r2SCAN run on La2Pd3AgGe4 [P-4m2, #115] finished: interband ε2 (3 eV) = 7.8, interband ε2 (5 eV) = 7.3
r2SCAN run on Heusler Pd2TiSn [Fm-3m] finished: interband ε2 (3 eV) = 13, interband ε2 (5 eV) = 9.4
r2SCAN run on Sr2MgAg3Al4 [P-4m2, #115] finished: interband ε2 (3 eV) = 7.7, interband ε2 (5 eV) = 3.7
r2SCAN run on YNi12B6 [R-3m] finished: interband ε2 (0.5 eV) = 88, interband ε2 (0.75 eV) = 60, interband ε2 (1 eV) = 38, interband ε2 (1.25 eV) = 29, interband ε2 (1.5 eV) = 24, interband ε2 (2 eV) = 16